First-principles data

r²SCAN gives In$_{4}$SiGeS$_{10}$ (space group P1) an energy of mixing from In2GeS5 and In2SiS5 in the P1 structure of 0.100 meV/atom.